Calculated properties

At the DFT-r2SCAN level, LuZr2NbO8 (space group I-4) shows a theoretical direct gap Eg,dir of 4.033 eV. According to MS2, Mg4TaNbN6 (space group Cm) (+2.4% biaxial strain in the (100) plane, other dimensions held) has a theoretical direct gap Eg,dir of 3.196 eV. At the LMBJ level, Cs2La2ZnCdSe6 (space group Amm2) shows a theoretical direct gap Eg,dir of 2.859 eV. According to DFT (LDA), MgHg3S4 (space group P3m1) (+6.75% shear strain between [1-100] and [0001]) (remark: doubtful: the gap is so narrow that the bands may be crossed or inverted) has a theoretical direct gap Eg,dir of 0.065 eV. According to DFT-HSE06, rubidium hydrosulfide (space group Cmcm) (at 3 GPa, started as Ama2) has a theoretical direct gap Eg,dir of 4.455 eV and a H − H(Cmcm) of 0.000 meV atom⁻¹. According to GW (G0W0 from PBE), β-sodium disulfide (space group P6_3/mmc) (+1% biaxial strain in the (0001) plane) has a theoretical direct gap Eg,dir of 3.009 eV. According to SCAN+rVV10, K2BaSrSb2 (space group P-4m2) has a theoretical direct gap Eg,dir of 1.493 eV. At the DFT-HSE06 level, Fr4ZnSb2 (space group R-3m) shows a theoretical direct gap Eg,dir of 1.205 eV.